Calculated properties

Crystal & Case & Functional & Remark & Reaction energy with each species adsorbed separately [eV] \\
\hline
reaction cyclo[C(CH2CH3)CH2CHCHCHCH]* → PhEt* + H* on Ru(10-15) & PhEt: ethylbenzene & rev-vdW-DF2 & not checked against measurements & -0.52 \\
the reaction MoOCl3* → MoCl3* + O* on Mo(110) & - & optB88-vdW//rev-vdW-DF2 & this method puts whole depositions too far uphill & 0.08 \\